We ran DD-PBE0 on the fluorine-on-oxygen substitutional defect in InGaZnO₄ (amorphous, low density, 4.75 g/cm³) (at an O site originally bonded to Ga at 1.83 Å, Zn at 2.00 Å, In at 2.06 Å) (remark: a learned potential made the glass; not checked against measurements; one site in one model; includes a lasting rearrangement of the glass) and found that its charge-state transition level (+/−) under the CBM is 0.50 eV.
We ran rev-vdW-DF2 on Ti(HI)(NH)I₂/TiN(100) with mixed N/Ti termination (remark: some starts fell apart, so it may be short-lived) and found that its net atoms-in-molecules (AIM) charge of the adsorbate is -0.48 e, its work-function difference between the surface with and without the adsorbate, one adsorbate per 1.07 nm² is 0.54 eV and its highest unscaled harmonic adsorbate frequency ω_max is 3411 1/cm.
We ran a mean-field microkinetic model on RPBE//rev-vdW-DF2 (worse than guessing on published processes) on the three-step CpRu(CO)2Et/O₃/H₂ thermal ALD process for Ru on Ru(10-15) (doses: 10 Pa for 2 s then 100 Pa for 10 s then 100 Pa for 10 s, with 5 s purges) (remark: this model missed its lab check; every site acts as a step edge in the model; the precursor already loosens a ligand as it lands; the model has no sink for the precursor's carbon, so any that stays limits growth; etching; that may be false, as this functional puts deposition too far uphill; the outcome rests on a by-product's vapour pressure, which is very unsure; etching may be this functional's error) and found that its net Ru growth per cycle at 400 °C is -22000 atoms/nm².
We ran TASK on Sn_Zn near the a-Al₂O₃/a-InGaZn₄O₇ interface (0.3 Å into the amorphous InGaZn4O7 from interface 1) (remark: one site in one model; the glass itself may hold the carrier; the same calculation in HSE06 missed its lab check) and found that its (+2/0) charge transition level above the VBM of amorphous InGaZn₄O₇ is 1.84 eV.